DFT results

Task: estimate the r2SCAN meta-GGA result for Ti5VC4 in C2/m.
Answer: CIELAB lightness L* 74, colour parameter a* 3, yellowness (b*) 2 and metric chroma C*ab 3

Q: What does r2SCAN meta-GGA give for Ca₂NiAuN in P4/mmm, No. 123?
A: The average QTAIM atomic volume of Ca is 13.0 Å³, the average QTAIM atomic volume of Ni is 17.2 Å³, the average QTAIM atomic volume of Au is 32.5 Å³ and the average QTAIM atomic volume of N is 13.8 Å³.